Calculated properties

Within DFT-HSE06, the (100) surface of TiPd7 in I4/mmm (5.8 Å film) is found to have a density of states within about 0.2 eV of the Fermi level of 0.487 states/eV per atom.
An Al atom occupying an In lattice site (4-fold site) in orthorhombic Ba2In2O5 (1/8 substitution) was studied in DFT-HSE06 (remark: doubtful: it includes the strain energy of another functional's geometry), where its substitution energy equals -4.02 eV.
Within DFT-HSE06, Cd substituting for Mg (14-fold site) in Mg3Ag4Al in I4/mmm (1 in 15) is found to have a density of states within about 0.4 eV of the Fermi level of 0.208 states/eV per atom.
Within DFT-PBEsol, In2FeCo9N3 in P-3m1 is found to have a formation energy of -0.13 eV/atom.
LiBa3Ta2O9 in P-3m1 was studied in BEEF-vdW, where its density of states within about 0.4 eV of the Fermi level equals 0.659 states/eV per atom.
Within WC, neutral antisite Ba on the Mg sublattice in BaMgGa3 in I-4m2 (25 atoms per supercell, pure elements as reference) (remark: doubtful: it includes the strain energy of another functional's geometry) is found to have a formation energy of 1.30 eV.
Within r2SCAN+SOC, a Zn atom occupying an Au lattice site in Sr2AuGe3 in Fmmm (1/4 substitution) is found to have a density of states within about 0.4 eV of the Fermi level of 0.241 states/eV per atom.
Within DFT-HSE06, SrLaPd2As2 in P-3m1 is found to have a density of states within about 0.2 eV of the Fermi level of 0.186 states/eV per atom.
Neutral antisite Ti on the Ba sublattice in Ba2TiRuO6 in I4/mmm (30-atom supercell) was studied in DFT-r2SCAN, where its density of states within about 0.4 eV of the Fermi level equals 0.196 states/eV per atom, its spin polarisation near the Fermi level equals -85.00 %, its net spin moment of the cell equals 4 μB and its largest spin moment on one atom equals 1.069 μB.
Pb4SnS3Se2 in Cm was studied in DFT-HSE06, where its formation energy equals -0.54 eV/atom.
Within MACE-MPA-0 (machine-learned potential), Ga4B2P4SbAs in C222 is found to have a bulk modulus of 71 GPa.
HfS2 in R-3m was studied in HSEsol, where its electron effective mass equals 0.47 m_e.
Within DFT-r2SCAN, a sheet of ScOI is found to have an electron affinity of 3.72 eV.
Within DFT (LDA), a freestanding sheet of GeAs2 in Pbam (2-layer) is found to have an ionization potential of 5.08 eV.
Within r2SCAN+D3(BJ)-ATM, a neutral Zn vacancy (next to 3 Zn) in Y2PtZn3 in Pmm2 (24-atom supercell) is found to have a density of states within about 0.4 eV of the Fermi level of 0.626 states/eV per atom.
Within TM, SrMgHfPt2 in I-4m2 is found to have a density of states within about 0.2 eV of the Fermi level of 0.623 states/eV per atom.
A Ti atom occupying a Zr lattice site in Mg2ZrIr3 in P2/m (1/8 substitution) was studied in r2SCAN+SOC (remark: doubtful: it includes the strain energy of another functional's geometry), where its substitution energy equals 0.01 eV.
Within DFT-PBEsol, Mn3Co2Pt2Ni5 in Pm is found to have a density of states within about 0.4 eV of the Fermi level of 1.274 states/eV per atom, a spin polarisation near the Fermi level of 18.00 % and a largest spin moment on one atom of 2.972 μB.
Within r2SCAN+rVV10, the (010) In3AsS3 surface in Cm (film thickness 6.1 Å) is found to have a surface energy of 0.60 J/m2.
A neutral Ba interstitial in BaHAt in P4/nmm (24-atom cell, from the pure elements) was studied in r2SCAN+rVV10 (remark: doubtful: it includes the strain energy of another functional's geometry), where its formation energy equals 4.15 eV.
A Nb atom occupying a Mo lattice site (site 2 of 2) in V5Mo3 in P4/mmm (1/12 substitution) was studied in r2SCAN+D3(BJ), where its substitution energy equals 0.52 eV.
Within r2SCAN+SOC, the (101) Pt2Ag3 surface in I4/mmm (film thickness 8.3 Å) is found to have a work function of 4.66 eV.
Within optB88-vdW, a neutral Ti vacancy (14-fold site) in Ti3InO in Cmcm (30 atoms per supercell, pure elements as reference) (remark: doubtful: it includes the strain energy of another functional's geometry) is found to have a formation energy of 1.65 eV.
Within DFT-HSE06, the (100) Rb2AgVSe4 surface in Fddd (film thickness 5.9 Å) is found to have a calculated band gap of 0.97 eV.